Simulation summary

HSE06 hybrid DFT predicts that the Na$_{Mg}$-Na$_{Mg}$ complex in MgO (charge -1, spin 1/2, about C2v symmetry, nucleus: Mg with 6 O at 2.07 to 2.19 Å, 4.49 Å from the atom with the most spin, mean of 2 alike) (remark: HSE06, which gave the structure, may spread the hole too far; the isotropic part lacks core polarization) has an A$_{iso}$(²⁵Mg) of 1.01 MHz and a ²⁵Mg axial hyperfine parameter b (A∥ = a + 2b) of -0.20 MHz.

r2SCAN on HSE06 geometries predicts that B on C's site next to Mg on C's site in C [Fd-3m] (charge +1, spin 1, about C3v symmetry, nucleus: Mg with 1 B at 1.87 Å and 11 C at 1.92 to 2.57 Å, part of the defect, 1.92 Å from the atom with the most spin) (remark: the isotropic part lacks core polarization) has an A$_{iso}$(²⁵Mg) of 13.9 MHz and a ²⁵Mg axial hyperfine parameter b (A∥ = a + 2b) of 2.26 MHz.

DD-PBE0 on HSE06 geometries gives the Va$_{O}$-Mg$_{Zr}$ complex in monoclinic ZrO$_{2}$ [P2$_{1}$/c] (charge +1, spin 1/2, on the O site with 3 Zr at a mean 2.09 Å, about C1 symmetry, nucleus: Mg with 6 O at 2.06 to 2.19 Å, part of the defect, 2.19 Å from the atom with the most spin) (remark: this charge is never the stable one; the isotropic part lacks core polarization) an A$_{iso}$(²⁵Mg) of 2.42 MHz and a ²⁵Mg axial hyperfine parameter b (A∥ = a + 2b) of -0.33 MHz.

HSE06 hybrid DFT predicts that the Mg$_{Si}$-B$_{Si}$ complex in 4H-SiC [P6$_{3}$mc] (4H polytype, charge -1, spin 1, on the quasi-cubic site of Si and the quasi-cubic site of Si, about C1 symmetry, nucleus: Mg with 4 C at 2.08 to 2.16 Å, part of the defect, 2.16 Å from the atom with the most spin) (remark: the ground state is unsure; the isotropic part lacks core polarization) has an A$_{iso}$(²⁵Mg) of 2.80 MHz and a ²⁵Mg axial hyperfine parameter b (A∥ = a + 2b) of 1.77 MHz.